* ZnCd4Se2Te3 [No. 44]: BEEF-vdW harmonic average of the effective mass of holes over crystal directions 0.182 mₑ
* CaPbMo2O8 [I-4]: GGA-PBEsol harmonic average of the effective mass of holes over crystal directions 1.859 mₑ, shear modulus (VRH average) 31.32 GPa, VRH-averaged elastic modulus E 82.81 GPa, ω_max(Γ) of the simulation cell 855.4 cm⁻¹, energy of mixing ΔE_mix (reference states: CaMoO4 and PbMoO4, both in space group I41/a) 8.949 meV/atom, ν_VRH 0.322